Calculated properties

orthorhombic SrCaNi₂B₂N₂ (space group Pmma) was studied in r²SCAN+rVV10, where its magnetic moment equals 0.00 μ_B/atom.
Within r²SCAN+rVV10, hexagonal CrAs (chromium arsenide) (space group P6₃/mmc) is found to have a theoretical band gap of 0.00 eV. In experiments on CrAs (MnP type, Pnma), the band gap is 0 eV (a metal, no gap).
Within r²SCAN+rVV10, a neutral vacancy on the Te sublattice in orthorhombic La₅Ge₂Te₂ (space group Cmce) is found to have a total magnetic moment difference (cell with one vacancy minus perfect cell) of 0.00 Bohr magnetons.
A (0 0 1) slab of monoclinic LiNiSn intermetallic (space group P2₁/m) (nonmagnetic calculation) was studied in r²SCAN, where its E_vac − EF equals 3.61 eV.